DFT results

When Lu3Ru2Al (space group P4/mmm) is calculated with PET-OMAD-S (machine-learned potential), the V/N is 19 Å3/atom. When Fe$_2$NbZr$_3$ (space group P4/mmm) is calculated with SevenNet-0 (machine-learned potential) (remark: without LO-TO splitting), the highest optical phonon frequency at Γ is 202 cm⁻¹. We ran WC on V$_3$Mg$_2$O$_8$ (space group C2/m) (+3% biaxial strain in the (001) plane) and found that its maximum local spin moment is 0.780 Bohr magnetons. When Cu$_2$Au$_3$ (space group R$\bar{3}$m) (on the lattice of Pt3Cu2) is calculated with HSE, the N(E) within ~0.2 eV of E$_F$ is 0.225 states/eV per atom. We ran r²SCAN on LaFeN2 (space group P3121) and found that its computed bandgap energy is 0.0 eV. When AlY$_3$Te$_6$ (space group R$\bar{3}$) (at 1 GPa) is calculated with MS1, the computed bandgap energy is 0.7 eV. When CrMoSb$_4$ (space group Cm) (+2.4% biaxial strain in the (001) plane) is calculated with HSE, the computed bandgap energy is 0.0 eV. We ran mBJ on Hf$_3$Sr$_4$O$_{10}$ (space group I4/mmm) and found that its computed bandgap energy is 5.2 eV.